Simulation summary

orthorhombic RbAuS (space group Cmcm, No. 63) was studied in DD-r2SCANH with spin-orbit coupling, where its excess of the least direct gap over the band gap by DD-r2SCANH equals 0.26 eV.
rhombohedral CoScO₃ (space group R3c, No. 161) was studied in DD-r2SCANH, where its excess of the least direct gap over the band gap by DD-r2SCANH equals 0.00 eV.
Within DD-r2SCANH with spin-orbit coupling, rhombohedral CaMgZr₂N₄ (space group R3̄m, No. 166) is found to have an excess of the least direct gap over the band gap by DD-r2SCANH of 0.85 eV.
Within DD-r2SCANH with spin-orbit coupling, monoclinic K₄HfTiO₆ (space group Cm, No. 8) is found to have an excess of the least direct gap over the band gap by DD-r2SCANH of 0.03 eV.
GaSe (space group P-6m2) was studied in DD-r2SCANH with spin-orbit coupling, where its excess of the least direct gap over the band gap by DD-r2SCANH equals 0.00 eV.
orthorhombic SrGa₂Br₆ (space group Pnma, No. 62) was studied in DD-r2SCANH with spin-orbit coupling, where its excess of the least direct gap over the band gap by DD-r2SCANH equals 0.00 eV.
trigonal Ac₂GeF₂ (space group P3̄m1, No. 164) was studied in DD-r2SCANH with spin-orbit coupling, where its excess of the least direct gap over the band gap by DD-r2SCANH equals 0.15 eV.
Within DD-r2SCANH with spin-orbit coupling, monoclinic RbTlC₄O₄ (space group Cm, No. 8) is found to have an excess of the least direct gap over the band gap by DD-r2SCANH of 0.36 eV.
Within DD-r2SCANH, orthorhombic V₂O₅ (space group Cmcm, No. 63) is found to have an excess of the least direct gap over the band gap by DD-r2SCANH of 0.30 eV.
monoclinic Na₂BrCl₅ (space group C2/m, No. 12) was studied in DD-r2SCANH with spin-orbit coupling, where its excess of the least direct gap over the band gap by DD-r2SCANH equals 0.21 eV.
orthorhombic RbTaB₂O₆ (space group Pmn2₁, No. 31) was studied in DD-r2SCANH with spin-orbit coupling, where its excess of the least direct gap over the band gap by DD-r2SCANH equals 0.33 eV.
Within DD-r2SCANH with spin-orbit coupling, rhombohedral BiGaO₃ (space group R3c, No. 161) is found to have an excess of the least direct gap over the band gap by DD-r2SCANH of 0.18 eV.
monoclinic Sb₂OSeS (space group C2/m, No. 12) was studied in DD-r2SCANH with spin-orbit coupling, where its excess of the least direct gap over the band gap by DD-r2SCANH equals 0.00 eV.
tetragonal Ba₂ScHO₃ (space group I4mm, No. 107) was studied in DD-r2SCANH with spin-orbit coupling, where its excess of the least direct gap over the band gap by DD-r2SCANH equals 0.13 eV.
Within DD-r2SCANH with spin-orbit coupling, hexagonal LiZnAs (space group P6₃mc, No. 186) is found to have an excess of the least direct gap over the band gap by DD-r2SCANH of 0.02 eV.
Within DD-r2SCANH with spin-orbit coupling, PdGa2Se4 (space group I4/m) is found to have an excess of the least direct gap over the band gap by DD-r2SCANH of 0.21 eV.